a-SiO2 (1.4 free OH nm⁻²), etch step (*O)SiF3 + HF(g) + HF(g) → *OH + HF(g) + SiF4(g) (HF breaking the last Si-O back bond, with a second HF as the proton's relay; once the site has reacted with 2 HF), at the Si atom initially coordinated to three F at 1.56, 1.57 and 1.58 Å and one O at 1.59 Å, breaking the 1.59 Å bond, 1.45 nm² supercell | HSE06-D3(BJ)//r2SCAN+rVV10 (remark: one patch of a glass that a learned potential made; one site of one small amorphous model; the surface is metastable, as it has a lower form) | computed Eg of the thin slab before reaction, surface states included: 7.06 eV | E_HOMO (slab, before reaction, vs. vacuum): -9.25 eV | LUMO level of the slab before the etch step (E_vac = 0): -2.19 eV | computed HOMO–LUMO gap of the thin slab at the transition state, including surface states: 7.08 eV | computed HOMO–LUMO gap of the thin slab after the step (including surface states, any gaseous product removed): 7.01 eV | vacuum-aligned highest occupied level of the product slab, free of gaseous products: -8.75 eV
Si(111), with one H on each top Si atom, etch step (*Si)SiI3 + HF(g) → *SiH + SiI3F(g) (HF breaking the last Si-Si back bond), 1.15 nm² cell | HSE06-D3(BJ)//r2SCAN+rVV10 (remark: its k-points omit Γ, so the gap may be too wide) | computed Eg of the thin slab before reaction, surface states included: 1.85 eV | E_HOMO (slab, before reaction, vs. vacuum): -5.55 eV | LUMO level of the slab before the etch step (E_vac = 0): -3.69 eV | computed HOMO–LUMO gap of the thin slab at the transition state, including surface states: 1.79 eV | computed HOMO–LUMO gap of the thin slab after the step (including surface states, any gaseous product removed): 1.85 eV | vacuum-aligned highest occupied level of the product slab, free of gaseous products: -5.27 eV
hydroxylated hexagonal La2O3(0001), with 10.0 OH per nm², etch step HBr(g) → Br (on 2 La) + H (on 1 OH) (HBr splitting its H-Br bond, starting over La and O), simulation cell of 1.20 nm² | HSE06-D3(BJ)//r2SCAN+rVV10 (remark: the surface has many forms, and lower ones may exist; the surface is metastable, as it has a lower form) | computed Eg of the thin slab before reaction, surface states included: 4.35 eV | E_HOMO (slab, before reaction, vs. vacuum): -5.24 eV | LUMO level of the slab before the etch step (E_vac = 0): -0.89 eV | computed band gap of the thin slab with adsorbed products, including surface states: 5.07 eV
β-Si3N4(0001) with 6.0 Cl and 6.0 NH per nm², etch step (*N)2(*NH)SiCl + HF(g) + NH3(g) → (*N)(*NH)SiClF + *NH + NH3(g) (HF breaking the Si-N back bond (to *N), with NH3 as the proton's relay), 1.50 nm² cell | HSE06-D3(BJ)//r2SCAN+rVV10 (remark: one edge is a state of the slab's back) | computed Eg of the thin slab before reaction, surface states included: 4.97 eV | E_HOMO (slab, before reaction, vs. vacuum): -7.06 eV | LUMO level of the slab before the etch step (E_vac = 0): -2.09 eV | computed HOMO–LUMO gap of the thin slab after the step (including surface states, any gaseous product removed): 4.97 eV | vacuum-aligned highest occupied level of the product slab, free of gaseous products: -7.16 eV | E_LUMO − E_vac of the slab (after the step, any gaseous product desorbed): -2.18 eV